Computed values

CrBaS3 in #194 was studied in HSE, where its electronic density of states near the Fermi level (within about 0.4 eV) equals 0.191 states/eV per atom, its degree of spin polarisation around EF equals 60.33 % and its highest spin moment of any atom equals 2.458 μ_B.
A slab model of the (110) surface of TiNaCs2Br6 (≈8 Å thick, Br → Cl substitution at the outermost Br sites) was studied in GGA-PBEsol, where its average nearest-neighbour interatomic distance equals 2.739 Å, its geometric thickness (center to center of the outermost atoms) equals 6.696 Å and its shortest interatomic distance between a substituted site and the remainder of the film equals 2.298 Å.
Within r²SCAN, S_O (next to 2 Sn) in Sn2ScBa3O9 in #164 (1 out of 18) is found to have a substitution energy of 3.05 eV.
Within PBEsol+D3, N_O (5-fold site) in LiNaCO3 in #189 (1 out of 18) is found to have a calculated energy of the lowest unoccupied state relative to the highest occupied state of 1.126 eV.
Al6NiCo5 in #10 was studied in GGA-PBEsol, where its average volume per atom equals 11.3 A^3/atom.
Within HSE, CuNiMg2(110) in #225 (4.3 Å thin film) (remark: doubtful: it includes the strain energy of another functional's geometry) is found to have a surface formation energy of 0.98 J/m2.
Within HSEsol, V_Mg^0 (14-fold site) in InAgMg3 in #221 (supercell of 30 atoms) is found to have an electronic density of states near the Fermi level (within about 0.4 eV) of 0.296 states/eV per atom.
Within GGA-PBEsol, N_C (next to 3 Nb and 3 Zr) in Al2Nb3ZrC2 in #156 (1 out of 8) is found to have a substitution energy of -1.54 eV.
Zr4CN3(110) in #123 (11.5 Å thin film) was studied in r²SCAN, where its electronic density of states near the Fermi level (within about 0.2 eV) equals 0.349 states/eV per atom.
A neutral H interstitial in CsRbAuP in P21/m (32-atom cell, from the pure elements) was studied in r²SCAN, where its ΔEf equals 0.84 eV.
In the lab, CeO2 (Fm-3m) shows a mean surface energy of 1.16 J/m² (surface enthalpy, anhydrous surface, averaged over facets, calorimetry on nanoparticles). Within HSE, the (111) surface of ceria (CeO2) in Fm-3m (9.3 Å film) is found to have a surface formation energy of 0.79 J/m2.
Ca_K (9-fold site) in InKBr3 in #147 (1 out of 8) was studied in HSE, where its lattice constant a equals 8.661 Å, its c lattice constant equals 10.97 Å, its ⟨d⟩ from the doped site to its 9 NNs equals 3.269 Å and its relative change in mean atomic volume equals -0.831 %.